Computed values

At the rev-vdW-DF2 level, H atom adsorbed on the Rh(100) surface shows a Bader charge on the adsorbate (net) of -0.16 e, a work-function difference between the surface with and without the adsorbate, one adsorbate per 1.16 nm² of 0.04 eV and an ω_max of the adsorbate (harmonic) of 1284 cm^-1.
At the rev-vdW-DF2 level, CH3CH2O* on Ir(111) at an acac precoverage of 3.1 nm⁻² (1.61 nm² cell, acac: acetylacetonate) (remark: the layer has a lower arrangement that the search missed; the search may have missed a lower arrangement of the layer) shows a Bader charge on the adsorbate (net) of -0.42 e, a ΔΦ_ads of -0.01 eV and an ω_max of the adsorbate (harmonic) of 3023 cm^-1.